Computed values

Compound; Space group; Theory; Result
Pd3CuAl; Cmcm; r²SCAN; "interband ε2 (0.5 eV) 61; interband ε2 (0.75 eV) 45; interband ε2 (1 eV) 32; interband ε2 (1.25 eV) 25; interband ε2 (1.5 eV) 18; interband ε2 (2 eV) 14"
Hf6VAs2; P-62m; r²SCAN; "interband ε2 (3 eV) 13; interband ε2 (5 eV) 10"